In3VO6 in R-3; PBEsol+U, on the structure from r2SCAN+U, of the electrons alone, at long wavelengths; optical birefringence: 0.062; refractive index: 2.303
Cs5Te3 in I4/m, tetragonal; HSEsol, of the electrons alone, at long wavelengths; optical birefringence: 0.082; refractive index: 2.039
Cs2TeO4 in Pnma, orthorhombic; r2SCANh, of the electrons alone, at long wavelengths; optical birefringence: 0.021; refractive index: 1.612
Ba5Ta2O10 in Cmc21; r2SCANh, of the electrons alone, at long wavelengths; optical birefringence: 0.053; refractive index: 1.945